Simulation summary

C3N5Zr8 in C2/m, monoclinic, C2/m order with 46% unlike pairs
functional: WC
remark: doubtful: it includes the strain energy of another functional's geometry
energy relative to the Cm order: -5.287 meV/atom

BiGe2SbTe5 in P1, triclinic, P1 order with 56% unlike pairs
functional: DFT-PBEsol
energy relative to the Cm order: -3.053 meV/atom

SSe3W2 in R3m, rhombohedral
functional: DFT-r2SCAN
remark: doubtful: it includes the strain energy of another functional's geometry
energy relative to the Cm order: 0.362 meV/atom

As2Ga3P in Cc, monoclinic
functional: GFN1-xTB (tight binding)
energy relative to the Cm order: -1.069 meV/atom